DFT results

According to DFT-PBEsol, Cs₆Te₂SeS (P3) (remark: doubtful) has a m_e* of 0.56 m₀.